With DD-r²SCAN, we obtain for a substitutional Cu atom (Cu_{Si}) in diamond cubic Si (most favourable atomic arrangement for each defect charge) (remark: the spin is unsure) a lowest principal value of the elastic dipole (positive if it expands the crystal) (charge +1, Fermi level at the valence band top) of -6.9 eV, a middle principal value of the elastic dipole (positive if it expands the crystal) (charge +1, Fermi level at the valence band top) of -6.9 eV and a highest principal value of the elastic dipole (positive if it expands the crystal) (charge +1, Fermi level at the valence band top) of 7.6 eV.
Calculations on a F substitutional on C (F_{C}) in 3C-SiC (most favourable atomic arrangement for each defect charge) with HSE06 (remark: not checked against measurements) yield a lowest principal value of the elastic dipole (positive if it expands the crystal) (charge +1, Fermi level at the valence band top) of -4.7 eV, a middle principal value of the elastic dipole (positive if it expands the crystal) (charge +1, Fermi level at the valence band top) of 6.3 eV and a highest principal value of the elastic dipole (positive if it expands the crystal) (charge +1, Fermi level at the valence band top) of 16.8 eV.